Computed values

RPBE predicts that an ordered alloy with Os on 1 of 16 Ru sites in Ru [P63/mmc] (neutral Ru15Os cell of symmetry P-6m2, in tension along [0001], other stresses relaxed) has a Cauchy stress at 10.5% tensile strain of 39.3 GPa, a Cauchy stress at 11.1% tensile strain of 38.9 GPa, a Cauchy stress at 12.5% tensile strain of 38.4 GPa and a Cauchy stress at 15% tensile strain of 37.0 GPa.